Calculated properties

formula, symmetry, theory, result
Li2Pb2Te3, "R-3m, no. 166", DFT-HSE06, "theoretical smallest direct band-gap energy Eg,dir 1.49 eV"
Rb3LuGe3O9, P1, DFT-r2SCAN, atomic volume 17 Å^3/atom